DFT results

Crystal & Symmetry & Functional & Remark & E$_{mix}$ (ref. IrS$_{2}$ and RuS$_{2}$, both Pa$\bar{3}$) [meV per atom] \\
\hline
Ru3IrS8 & R-3 & revTPSS & doubtful: it includes the strain energy of another functional's geometry & -1.845 \\